First-principles data

Compound	Space group	Case	Method	Remark	Result
Na$_{4}$Ga$_{3}$Ge$_{3}$O$_{12}$Cl sodalite	-	temp. 600 K	r²SCAN	-	cubic forces at classical thermal displacements percent of harmonic 24; four phonon percent of heat carrying phonons scattering 22; tunnelling percent of conductivity 26
monoclinic RhSiTe	P2$_{1}$/c, monoclinic	conduction-band electrons	HSE06 + spin-orbit coupling	-	highest power factor over relaxation time (with a coefficient of at least 100 microvolt per K, 300 K) 17 ×10¹⁰ W/(m K² s)
stillwellite-type PrGeBO$_{5}$	P3$_{1}$, trigonal	-	r²SCAN	4f levels left out	energy above hull 0.0 meV/atom; density 5.28 g/cm³
monoclinic C$_{7}$H$_{7}$ClCoN$_{2}$O$_{4}$	C2/c, monoclinic	-	r2SCAN+rVV10 and HSE06	-	electronic permittivity 2.75; ionic permittivity 2.55; refractive index 1.66; birefringence 0.205; reflectance below the gap 0.061; electronic polarisability 19.5 Å³ per formula unit